[rev-vdW-DF2//r2SCAN+rVV10] H₂O₂ on mono-F-terminated Si(100)-(2×1), both dimer atoms carrying one F each, 0.85 intact molecules per nm² (remark: not checked against measurements; at best metastable, as a reacted form is lower in r2SCAN+rVV10): adsorption energy, negative when adsorption is favourable = -0.39 eV
[r2SCAN+rVV10//rev-vdW-DF2] C₂H₂ on Mo(321) (remark: the same calculation in rev-vdW-DF2 missed its lab check): surface binding energy of the adsorbate, Eb (negative if bound) = -4.17 eV, E_f (vs. CH₄(g), H₂(g)) = 0.74 eV
[rev-vdW-DF2] tricarbonyl(1,3-cyclohexadiene)ruthenium adsorbed on Ru(0001), with a quarter layer of O in hcp hollows (2×2), coverage 0.99 per nm², intact (remark: not checked against measurements): adsorption energy, negative when adsorption is favourable = -3.28 eV
[RPBE-D3//r2SCAN+rVV10] H₂O adsorbed on fluorinated α-Al₂O₃(11̄02) with 8.2 terminal F and 8.2 bridging F per nm², 0.82 intact molecules per nm² (remark: not checked against measurements; the surface is metastable, as it has a lower form; a bond of the surface opens): adsorption energy, negative when adsorption is favourable = -1.59 eV
[RPBE-D3//r2SCAN+rVV10] Zr(NMe2)4 adsorbed on α-cristobalite SiO2(101) with 4.9 Si-CH3 per nm², 0.61 intact molecules per nm² (remark: not checked against measurements): adsorption energy, negative when adsorption is favourable = -0.64 eV
[rev-vdW-DF2//r2SCAN+rVV10] phenol adsorbed on β-Si3N4(0001) with 6.0 NH2 and 6.0 NH per nm², 0.67 intact molecules per nm² (remark: not checked against measurements): adsorption energy, negative when adsorption is favourable = -0.69 eV
[rev-vdW-DF2] phenol adsorbed on bare Rh(111), 1.01 intact molecules per nm² (remark: the same calculation in r2SCAN+rVV10 missed its lab check): adsorption energy, negative when adsorption is favourable = -2.49 eV
[RPBE//rev-vdW-DF2] HCHO adsorbed on Ir(111) already carrying 13.6 F adatoms per square nanometre, supercell area of 1.03 nm² (remark: the same calculation in rev-vdW-DF2 missed its lab check on clean surfaces): surface binding energy of the adsorbate, Eb (negative if bound) = -0.78 eV
[ωB97M-V//r2SCAN+rVV10] Si₀.₅Ge₀.₅(100)-(2×1) with Cl-capped dimers (one Cl per dimer atom) and adsorbed N₂H₄, 0.82 intact molecules per nm² (remark: not checked against measurements; one random arrangement of the alloy): adsorption energy, negative when adsorption is favourable = -0.68 eV
[rev-vdW-DF2//r2SCAN+rVV10] AlMe3 adsorbed on bare Ge(111), with adatoms and rest atoms (2×2), 0.60 intact molecules per nm² (remark: the same calculation in r2SCAN+rVV10 missed its lab check; counts from the monomer, though the vapour can be largely dimers; at best metastable, as a reacted form is lower in r2SCAN+rVV10): adsorption energy, negative when adsorption is favourable = -0.80 eV
[ωB97M-V//r2SCAN+rVV10] WCl₆/anatase-TiO₂(101), clean surface, 0.86 intact molecules per nm² (remark: not checked against measurements; at best metastable, as a reacted form is lower in r2SCAN+rVV10): adsorption energy, negative when adsorption is favourable = -0.81 eV
[ωB97M-V//r2SCAN+rVV10] GeCl₄ adsorbed on monolayer MoS₂ (freestanding), 0.72 intact molecules per nm² (remark: not checked against measurements): adsorption energy, negative when adsorption is favourable = -0.49 eV
[RPA@PBEsol//r2SCAN+rVV10] AlCl₃ adsorption complex on O-terminated TiN(111), with the O overlayer continuing the N sublattice at 1 ML and one third of its atoms bonded to H, 1.08 intact molecules per nm² (remark: not checked against measurements; an idealized termination; counts from the monomer, though the vapour can be largely dimers): adsorption energy, negative when adsorption is favourable = -2.27 eV
[r2SCAN+rVV10] EtOH adsorbed on hydroxylated monoclinic HfO2(-111), with 2.3 terminal OH, 2.3 bridging OH and 2.3 H2O per nm², 0.76 intact molecules per nm² (remark: not checked against measurements): adsorption energy, negative when adsorption is favourable = -1.26 eV
[ωB97M-V//r2SCAN+rVV10] O₂ on a hydroxylated hexagonal La₂O₃(0001) slab with 10.0 surface OH per nm², 0.83 intact molecules per nm² (remark: not checked against measurements; one of several forms of this termination; the surface is metastable, as it has a lower form): adsorption energy, negative when adsorption is favourable = -0.16 eV
[ωB97M-V//r2SCAN+rVV10] InCp adsorbed on hydroxylated bixbyite In2O3(111), with 3.4 bridging OH per nm², 0.56 intact molecules per nm² (remark: not checked against measurements): adsorption energy, negative when adsorption is favourable = -1.04 eV
[r2SCAN+rVV10] Zr(NMe2)4 adsorbed on amorphous InGaZnO4 with 6.9 OH per nm², 0.86 intact molecules per nm² (remark: not checked against measurements; one small patch, and a learned potential made the glass; the surface is metastable, as it has a lower form; at best metastable, as a reacted form is lower in r2SCAN+rVV10): adsorption energy, negative when adsorption is favourable = -2.77 eV
[RPBE//rev-vdW-DF2] SiH4 adsorbed on Si-terminated tetragonal MoSi2(112) precovered with 16.9 Si per nm², 1.24 nm² cell (remark: the same calculation in rev-vdW-DF2 missed its lab check on clean surfaces; the surface itself rearranges; the layer rearranges into a lower form than its reference; the layer has a lower arrangement that the search missed): surface binding energy of the adsorbate, Eb (negative if bound) = 0.18 eV, change in adsorption energy relative to the clean surface (positive = weaker binding) = 0.07 eV
[rev-vdW-DF2] AlI* on Al-terminated Al₃Ti(110) (remark: this method missed its lab check): surface binding energy of the adsorbate, Eb (negative if bound) = -2.20 eV, formation energy (reference species: Al(s), HI(g), H₂(g)) = -1.70 eV
[r2SCAN+rVV10] PhSH adsorbed on hydroxylated monoclinic ZrO2(-111), with 4.5 bridging OH per nm², 0.75 intact molecules per nm² (remark: not checked against measurements; at best metastable, as a reacted form is lower in r2SCAN+rVV10): adsorption energy, negative when adsorption is favourable = -1.11 eV
[vdW-DF2] HCHO precursor or reactant on an unpassivated cubic TaN (100) surface, distorted, 0.65 intact molecules per nm² (remark: the same calculation in r2SCAN+rVV10 missed its lab check; the thin slab distorts; the surface is metastable, as it has a lower form): adsorption energy, negative when adsorption is favourable = -2.20 eV
[rev-vdW-DF2//r2SCAN+rVV10] MoCl₅ adsorbed on 4H-SiC(0001) with monolayer OH termination of the top Si atoms, 1.02 intact molecules per nm² (remark: not checked against measurements; the gap nearly closes, so it's sensitive to the cell and method; an idealized termination): adsorption energy, negative when adsorption is favourable = -0.39 eV
[vdW-DF2] SiH₃(NiPr₂) adsorbed on the clean Pt(111) surface, 0.94 intact molecules per nm² (remark: the same calculation in r2SCAN+rVV10 missed its lab check; at best metastable, as a reacted form is lower in r2SCAN+rVV10): adsorption energy, negative when adsorption is favourable = -0.71 eV
[ωB97M-V//r2SCAN+rVV10] PH₃ adsorbed on bare bixbyite-structured Y₂O₃(111), 0.52 intact molecules per nm² (remark: not checked against measurements): adsorption energy, negative when adsorption is favourable = -0.64 eV